DFT results

| Formula | Space group | Theory | Remark | Atomic volume [A^3/atom] |
|---|---|---|---|---|
| monoclinic SrGaTaO₅ | C2/c, no. 15 | r2SCAN+D3(BJ) | - | 13.5 |
| cubic ZrHfRu₂ | Fm3̄m, no. 225 | TM | - | 16.9 |
| rhombohedral MgZn₃S₂Se₂ | R3̄m, no. 166 | MACE-MPA-0 (machine-learned potential) | - | 18.2 |
| LiInTe2 | P-3m1 | GAM | - | 30.2 |
| hexagonal BaPtZn | P6̄m2, no. 187 | PET-MAD-S 1.6 (machine-learned potential) | - | 25.9 |
| orthorhombic Ca₂IrRhN₂ | Pmmm, no. 47 | HSE03+SOC | - | 16.4 |
| tetragonal SrMgCdN₂ | I4mm, no. 107 | DFT (PBEsol) | - | 17.0 |
| Ca2PdPtH8 | C2/m | PET-OMAD-S (machine-learned potential) | doubtful: it relaxed to a cell whose proportions differ from the given one's by over 8% | 10.4 |